Simulation summary

Formula & System & Method & Remark & Smallest bonded Mo–N distance [angstrom] & max. Mo-N bond distance [angstrom] & Molybdenum–oxygen bond distance to the surface [angstrom] & Vertical distance above the highest heavy atom of the adsorbate-free surface [angstrom] \\
\hline
hydroxylated α-cristobalite SiO$_2$(101) (single silanols, 4.9 OH/nm²) & Mo atom (in C8H18MoN2; bonded to 2 N, and to O of the surface) of the adsorbed product of the step O-Mo(NtBu)2(NMe2)* + H → O-Mo(NtBu)2* + HNMe2 (earlier: Mo(NtBu)2(NMe2)2 binds at O-H and loses NMe2 as HNMe2), adsorbed at an areal density of 0.61/nm² & r2SCAN+rVV10 & the product may have lower forms & 1.73 & 1.78 & 1.95 & 1.3 \\